Formula & Symmetry & System & Functional & Remark & Result \\
\hline
CaPt5 & P6/mmm & - & PBEsol & - & volume 18 Å³/atom \\
Sn$_{3}$O$_{4}$ & #135 & - & r²SCAN & - & electron effective mass 0.33 m_e \\
Mg$_{2}$Li$_{3}$ & #2 & neutral lithium-site vacancy (next to 10 Li and 4 Mg), 35-atom cell & PBEsol & - & density of states within about 0.4 eV of the Fermi level 0.452 states/eV per atom \\
Li2VAlO4 & Pmmn & - & PET-OMat-S (machine-learned potential) & - & bulk modulus 113 GPa \\
AlGa$_{2}$SbAs$_{2}$ & #5 & - & LDA & - & electron effective mass 0.04 m_e \\
ScAlN2 & R-3m & - & PW91 & - & calculated band gap 0.7 eV \\
ScAlIn2O6 & R3 & - & PBE & - & hole mass (harmonic mean over directions) 1.541 m_e \\
ordered Zr$_{0.5}$Ti$_{0.5}$Si$_{2}$ & #22 & - & WC & doubtful: it includes the strain energy of another functional's geometry & formation energy -0.6 eV/atom \\
SiAl$_{2}$ (10$\bar{1}$0) surface & #164 & 22.2 Å film & PBE & - & density of states within about 0.2 eV of the Fermi level 0.396 states/eV per atom \\
SnZrS$_{4}$ & #10 & 2D form, 2 layers & LDA & - & ionization potential 6.7 eV \\
Si$_{2}$CGe & #156 & neutral carbon on the silicon site (3-fold site), 36-atom cell, from the pure elements & PBEsol & doubtful & formation energy 3.9 eV \\
C11b NbSi$_{2}$ (100) surface & - & 4.9 Å film & MACE-MPA-0 (machine-learned potential) & - & surface energy 2.0 J/m2 \\